Calculated properties

formula & symmetry & case & functional & remark & result \\
\hline
PtAl2 & Fm-3m & Na on Al's site, rich limits set by the pure elements or spontaneous vacancies, ignoring other compounds & PBEsol on r2SCAN geometries & not checked against measurements & solution energy of Na under Pt-rich conditions, relative to bulk Na 0.72 eV; solution energy of Na under Al-rich conditions, relative to bulk Na 2.01 eV \\
amorphous In-Zn-O with In:Zn = 2:1 & - & O atom (bonded to 3 In and 1 Zn at 1.98 to 2.27 Å), defect-free, quenched sample 6 & LAK on r2SCAN geometries & such values missed their lab check; a learned potential made the glass & C_Q(¹⁷O) -2.83 MHz \\
reaction Ir(hfac)(CO)2* → Ir(CO)2* + hfac* on Ir(111) precovered with 11.2 Al per nm² & - & 1.61 nm² cell, hfac: hexafluoroacetylacetonate & RPBE//rev-vdW-DF2 & the surface itself rearranges; the search may have missed a lower arrangement of the layer; the saddle is mainly another motion than the bond's breaking; further bonds break past the saddle & E$_{TS}$ relative to the gas-phase reactant -3.36 eV \\
monoclinic HfO$_2$(010) sandwiched between TiN(001) electrodes with an excess of 7.5 O atoms/nm² & - & N atom (bonded to 6 Ti at 2.09 to 2.24 Å; 2.9 Å from the defect's centre; 4.4 Å into the electrode from the electrode's other outer plane) at O on N's site (4.4 Å into the electrode from the electrode's outer plane) in a stack & r2SCAN ΔSCF & atoms' shifts narrowly missed their lab check; one small model of the interface & N 1s CLS vs. the same atom with the defect absent -0.12 eV \\
beta-silicon carbide & - & N–C complex (NC–CSi), in its lowest form at each charge & HSE06 hybrid DFT & not checked against measurements & lowest principal value of the elastic dipole tensor for q = +1, E$_F$ = E$_{VBM}$ (positive = expansive) -20.9 eV; P$_2$ (principal elastic dipole components ordered P$_1$ ≤ P$_2$ ≤ P$_3$, positive = expansive), q = +1, E$_F$ = E$_{VBM}$ -20.9 eV; largest elastic dipole eigenvalue at charge +1, Fermi energy at the valence-band maximum (positive if the lattice expands) 2.8 eV \\
N$_2$H$_4$* → NH$_2$NH* + H* on Ru(0001) with 3.1 Me-amd per nm² & - & 1.59 nm² cell, Me-amd: N,N'-dimethylacetamidinate & harmonic transition-state theory on RPBE//rev-vdW-DF2 & - & common logarithm of the rate constant of the back reaction in s⁻¹ per site, at 300 °C and unit coverages 0.7 \\
ordered Mg$_{0.75}$Cd$_{0.25}$Te & P$\bar{4}$3m, cubic & As-on-Cd substitution (AsCd), an ordered alloy & r2SCAN+rVV10 with HSE06 band edges & - & ZPL energy for hole capture by the 0 charge state 1.62 eV; Franck-Condon shift d$_{FC}$ for capture of a hole by a center of charge 0 0.80 eV; average phonon energy ⟨ħω⟩ for hole trapping at a defect of charge 0 17 meV; S (Huang–Rhys, lower bound) for h⁺ capture at q = 0 48.4; classical barrier ΔE$_b$ for non-radiative hole capture in the 0 charge state 0.21 eV; emission bandwidth at 300 K for hole capture by a center of charge 0 0.49 eV \\
5-fold site of α-AlF$_3$(01$\bar{1}$2) & - & ligand transfer F* + BCl3 → Cl* + BFCl2, which hands Cl to a top Al atom (originally bonded to 5 F; already with 2 Cl in place of as many F), 1.92 nm² cell & HSE06-D3(BJ)//r2SCAN+rVV10 & not checked against measurements & ΔE$_{ads}$ before reaction (negative if bound) -1.04 eV \\
HfO2 & Pca21 & La on Hf's site, charge 0, spin 1/2, about C1 symmetry, nucleus: Hf with 7 O at 2.02 to 2.25 Å, 2.1 Å from the atom with the most spin, mean of 2 alike & DD-PBE0 on HSE06 geometries & a lower, rearranged state exists; the electron may be partly the host's own; the isotropic part lacks core polarization & ¹⁷⁷Hf Fermi contact hyperfine interaction -23.4 MHz; axial part (A∥ − A$_{iso}$)/2 of the ¹⁷⁷Hf hyperfine tensor -0.93 MHz \\
reaction of Al(CH$_3$CH(CH$_2$)CH$_3$)3* with NiCl$_2$* to form Al(CH$_3$CH(CH$_2$)CH$_3$)3Cl* and NiCl* on Al-terminated Ni$_2$Al$_3$(10$\bar{1}$1) & - & - & RPBE//rev-vdW-DF2 & the barrier may be far too high, as the path may not begin at the reactant's lowest pose; only an estimate, as no saddle converged & activation energy E$_a$ (reference: reactants adsorbed separately) 0.67 eV \\
Si dangling bond (backed by two Si and one O) with added F near the interface of HfO2/SiO2 on Si(001) (model 2) & - & 0.6 Å into the Si from interface 1, the upper (001) face of Si against SiO2 & HSE06 hybrid DFT & one site in one model; the site was built around H, so may be tight; a lower structure may be missing; not checked against measurements & binding energy of F relative to a free F atom (positive if bound), charge state 0 before and after binding 6.23 eV; fluorine binding energy referenced to the free atom for a Fermi level at the silicon valence band edge (positive when bound) 5.98 eV; fluorine binding energy referenced to the free atom for a Fermi level in the middle of the silicon band gap (positive when bound) 6.23 eV; binding energy relative to an isolated F atom with the Fermi level at the Si conduction band minimum (positive = bound) 6.20 eV \\
amorphous indium gallium zinc oxide with an atomic ratio of In:Ga:Zn = 1:4:1 & - & O atom (bonded to 2 Ga and 1 Zn; to 2 Ga and 2 Zn without the defect; 2.71 Å from the defect) at an O vacancy holding two H (charge 0; as two H on metals; the missing O was bonded to 1 In, 1 Ga and 2 Zn; nearest metals Zn at 1.9 Å, Zn at 2.0 Å, In at 2.2 Å, Ga at 2.3 Å and Ga at 3.6 Å) & r2SCAN meta-GGA & such values missed their lab check; a learned potential made the glass; includes a lasting rearrangement of the glass & C_Q(¹⁷O) 5.05 MHz; quadrupolar asymmetry parameter η$_Q$ 0.59 \\
ZrSi$_2$ (zirconium disilicide) & Cmcm, orthorhombic & P bound to the Zr vacancy, P next to 2 Si and 5 Zr, one Si atom moved from its own site to a site of Zr & r2SCAN meta-GGA & - & Bader charge on P -1.50 e; Bader atomic volume of phosphorus 20.4 Å3 \\
wurtzite zinc(II) oxide & P6$_3$mc, hexagonal & Sb-on-Zn substitution (SbZn), net spin 0 μB at charge +3 and 1 μB at charge +2, in a metastable form at charge +3 & HSE06 hybrid DFT & one charge is never the lowest (negative U); from an extrapolated curve; such barriers missed their lab check, and real ones can be far lower & classical electron capture barrier at charge +3 from the configuration coordinate diagram 0.12 eV; activation barrier for capture of an electron at charge +3, Marcus model 0.06 eV; activation barrier for capture of a hole at charge +2, Marcus model 0.03 eV \\
slab of GaN(0001) passivated with NH$_2$ on ¾ of its uppermost Ga atoms and NH$_3$ on the remaining ¼, after one-for-one replacement of NH$_2$ by Cl to a coverage of 5.7 Cl/nm² & - & reaction NH2(surface) + HCl(g) → Cl(surface) + NH3(g), 1.05 nm² cell & RPBE//r2SCAN+rVV10 & not checked against measurements; the polar slab has an unscreened field & integral reaction energy at this coverage, averaged from zero coverage -0.92 eV; avg. reaction energy, initial coverage 2.9 nm⁻², final coverage as stated -0.75 eV \\
Si2N2O & Cmc21 & Al on Si's site next to B on Si's site, charge -1, spin 1/2, about C1 symmetry, nucleus: Si with 1 O at 1.61 Å and 3 N at 1.74 Å, 4.0 Å from the atom with the most spin & r2SCAN on HSE06 geometries & - & integrated spin magnetization in the atom's Voronoi volume 0.002 electrons \\
thermal ALD of Mo$_2$N by sequential MoO$_2$Cl$_2$ and then N$_2$H$_4$ exposures on Mo/N-terminated β-phase Mo$_2$N(001) & - & doses: 10 Pa for 2 s then 100 Pa for 10 s, with 5 s purges & a mean-field microkinetic model on r2SCAN+rVV10//rev-vdW-DF2 (worse than guessing on published processes) & this model missed its lab check; the model lacks some of a nitride's states, so a lack of growth may be false; saturation is unsure, as dense layers rebuild the surface; no growth of Mo2N; that may be false, as this functional puts deposition too far uphill & net areal density of Mo atoms added per cycle at 400 °C 0.14 atoms/nm²; net areal density of N atoms added per cycle at 400 °C 0.14 atoms/nm² \\
bare CuO(111) surface & - & reaction CuCl2(NH3)* + 2 H* (on O) → Cu vacancy holding 2 H + CuCl2(NH3)(g) at a top Cu atom (originally bonded to 3 O), 1.39 nm² cell & RPBE//r2SCAN+rVV10 & not checked against measurements; a state may be metastable; another spin state is close in energy; its electronic state is in doubt; r2SCAN+rVV10 distorts this crystal's cell & desorption energy (E$_{des}$) of the etch product 1.31 eV \\
cassiterite (stannic oxide) & - & Sb–Al complex (SbSn–AlSn), in its lowest form at each charge & HSEsol & not checked against measurements & lowest eigenvalue of the elastic dipole tensor in charge state 0 (positive for lattice expansion) -19.2 eV; intermediate principal elastic dipole component, charge 0 (sign convention: positive = expansive) -14.9 eV; highest principal component of the elastic dipole tensor, P$_{max}$ (charge state 0, positive for expansion of the host) -11.3 eV \\
the reaction CO2* → CO* + O* on Al-terminated D023-ZrAl3(110) & - & - & RPBE//rev-vdW-DF2 & - & activation energy (E$_a$) relative to the adsorbed reactant state 0.36 eV; E$_{TS}$ relative to the gas-phase reactant 0.12 eV \\
bare β-Si3N4(0001) & - & N atom (bonded to 2 C and Zr, and to Si of the surface; one of 3 alike) of intact adsorbed Zr(NEtMe)4, coverage 0.67 per nm² & PBEsol ΔSCF on r2SCAN+rVV10 geometries & its lab check passed, but had no case like this; the surface is metastable, as it has a lower form; partly dissociated, with a bond stretched by over 18% & E$_B$(N 1s) (adsorbate-free surface E$_{vac}$ = 0, calibrated to one experimental line) 404.65 eV; N 1s core-level shift with respect to the substrate line 1.84 eV \\
atomic H adsorbed on Ru/Si-terminated CsCl-type RuSi(110) precovered with 3.1 Cl per nm² & - & 0.97 nm² cell & rev-vdW-DF2 & - & shortest H–Ru bond length between adsorbate and surface 1.64 angstrom \\
amorphous In-Zn-O with In:Zn = 5:1 & - & Zn atom (neighbours O at 1.93, 2.01, 2.04, 2.16 and 2.26 Å; nearest metal Zn at 2.84 Å; 2.36 Å from the defect) at interstitial H (charge +1; as a hydroxyl; nearest metals Zn at 2.4 Å, In at 2.6 Å, Zn at 2.7 Å, In at 2.7 Å and In at 2.8 Å) & HSE06 on r2SCAN geometries & such values missed their lab check; a learned potential made the glass & ⁶⁷Zn quadrupole coupling C_Q (eQV_zz/h) -17.6 MHz; quadrupolar asymmetry parameter η$_Q$ 0.41 \\
free-standing (101) slab of polar orthorhombic (Pca21) Hf$_{0.5}$Zr$_{0.5}$O$_2$ with 8 cation layers & - & polar axis c, Hf and Zr in alternate planes, with 3 H2O taken up on each face per 37 Å² cell & r2SCAN+rVV10 & not checked against measurements; includes the effect of the field from its faces' net charge; it may have no barrier to the lower form; only metastable & excess normal force per unit width per face along the 5.04 Å cell edge (positive in tension) -1.12 N/m; excess stress per surface transverse to the 5.04 Å cell edge (positive values tensile) -0.50 N/m \\
interstitial O near the SiO$_2$/Si(001) interface under 1.5% biaxial tensile strain & - & 5.1 Å into the amorphous SiO2 from interface 2, bonded to 1 O + 1 Si at charge 0, bonded to 2 Si at charge -2, Fermi level at the VBM of Si, against O2 molecules & HSE06 hybrid DFT & one site in one model; not checked against measurements & defect formation energy in charge state 0 1.40 eV \\
α-Al2O3 & R-3c & Li on Al's site, charge -1, spin 1/2, about C1 symmetry, nucleus: O with 3 Al at 1.87 to 2.01 Å, with the most spin & DD-PBE0 on HSE06 geometries & - & ¹⁷O isotropic hyperfine coupling constant -58.5 MHz; anisotropic ¹⁷O hyperfine coupling constant b (A∥ = a + 2b) -127 MHz; e²qQ/h for ¹⁷O -13.8 MHz; integrated spin magnetization in the atom's Voronoi volume 0.820 electrons \\
amorphous InGaZnO4 with 6.9 OH per nm² & - & reaction O-Hf(C5H5)(NMe2)2* + H2O → O-Hf(C5H5)(NMe2)(OH)* + HNMe2 (co-reactant's ligand exchange; following O-H* + HfCp(NMe2)3 → O-Hf(C5H5)(NMe2)2* + HNMe2; the grafted Hf is bonded to two O of the surface), 1.16 nm² cell & rev-vdW-DF2//r2SCAN+rVV10 & not checked against measurements; one patch of a glass that a learned potential made & adsorption energy of the reactant before it reacts (negative values mean binding) -0.88 eV; E$_{rxn}$ (separated products vs. separated reactants) 0.50 eV; energy change from the separated reactants to the separated products, at the energetically preferred site found -0.52 eV; reaction energy to the adsorbed product state, referenced to the separated reactants, before desorption -1.19 eV; product desorption energy 1.69 eV \\
bare GaP(110) surface & - & neutral Al atom on Ga's site, 1.25 nm² cell & ωB97M-V//r2SCAN+rVV10 & r2SCAN+rVV10 missed its lab check & ΔE$_{seg}$ from layer 6 to the surface layer, negative when the atom prefers the surface layer 0.20 eV; E$_{seg}$ (layer 6 → layer 2), negative if favorable -0.05 eV; E(layer 3) − E(layer 6) 0.00 eV; E(layer 4) − E(layer 6) 0.00 eV \\
amorphous In-Ga-Zn oxide (In:Ga:Zn = 3:2:1) & - & O atom (bonded to 2 In, 1 Ga and 1 Zn; 2.94 Å from the defect) at interstitial H (charge -1; as a hydroxyl; nearest metals Zn at 2.2 Å, Zn at 2.4 Å, Zn at 2.5 Å, In at 3.0 Å and In at 3.1 Å) & LAK on r2SCAN geometries & such values missed their lab check; a learned potential made the glass; the structure isn't a minimum in HSE06; it may ionize in a larger cell; metals trap two of the electrons, and in HSE06 such forms are almost never as stable as charge +1 & C_Q(¹⁷O) -2.99 MHz \\
scandium at the Σ11 [1$\bar{1}$0](332) symmetrical tilt grain boundary in body-centered cubic molybdenum & - & substituting for Mo, 4.3 solute atoms per nm² & LAK + Landauer transport & the same calculation in r2SCAN missed its lab check on pure metals' clean boundaries; may not be converged & segregation-induced change in GB specific resistance 0.023 fΩ m²; specific resistance (resistance × area) 0.980 fΩ m²; average electron reflection coefficient 53.1 %; area-normalised Landauer conductance, G/A 0.5419 ×10¹⁵ S/m² \\
amorphous In-Zn oxide (In:Zn = 1:1) & - & Zn atom (bonded to 4 O at 1.92 to 2.03 Å) (the 3rd highest in coupling of 3 such), defect-free, quenched sample 7 & LAK on r2SCAN geometries & such values missed their lab check; a learned potential made the glass & ⁶⁷Zn quadrupole coupling C_Q (eQV_zz/h) -21.4 MHz \\
dimerized Si$_{0.5}$Ge$_{0.5}$(100) (2×1) precovered with one H per dimer atom and loaded with an additional 0.8 HCl per nm² & - & recoil ejection of H from the surface, kick along the outward normal to the H atom, which has 1 H-Ge bond to the surface and lies 0.41 Å below the highest atom, 1.22 nm² cell at 0 K, one trajectory after a recoil of 3.327 eV & r2SCAN molecular dynamics & - & peak pull-back force F$_{max}$(H) 2.68 eV/Å; H rise at F$_{max}$ 0.53 angstrom; polar ejection angle θ as the H clears the surface 26 deg; E$_∥$ of H as it clears the surface 0.04 eV; substrate kinetic energy as the hydrogen atom escapes from the surface 0.02 eV; Δr$_{max}$ of the slab atoms as the ejected H comes clear 0.03 angstrom \\